Computed values

barium gallium aluminum telluride (BaGaAlTe₄) (space group P4/nbm); HSE12; computed Eg^dir 1.990 eV
La2Cr2C3 (space group C2/m), Cu substituting for Cr, 1 in 8; LDA; density of states within about 0.4 eV of the Fermi energy 0.661 states/eV per atom
VCrFe4Pt18 (space group I4/mmm); PET-OMat-S (machine-learned potential) (remark: not the ground state); formation enthalpy -0.26 eV atom⁻¹
In₅P₃As₂ (space group C2/m); HISS; density of states within about 0.4 eV of the Fermi energy 0.359 states/eV per atom
strontium calcium molybdenum oxide (SrCaMo₂O₈) (space group I-4m2), neutral Vac_Mo defect (site 2 of 2), calculated in a cell of 36 atoms; r2SCAN; net spin magnetisation per cell 6 μB; largest single-site spin moment (m_max) 1.415 μB
Y₂AlCo₃ intermetallic (space group R-3m); r2SCAN; reflectance at 589 nm 57.27 %; index of refraction n for 589 nm light 3.037; 589 nm extinction coefficient 3.483; index of refraction n for 193 nm light 1.317; 193 nm extinction coefficient 1.711
Ta₃CSe₃ (space group R-3), ultrathin sheet, 2-layer; r2SCAN+D3(BJ); density of states within about 0.2 eV of the Fermi energy 0.398 states/eV per atom
CaIn5O8 (space group F-43m), Pb substituting for In (4-fold site), 1 in 20; LDA; density of states within about 0.4 eV of the Fermi energy 0.076 states/eV per atom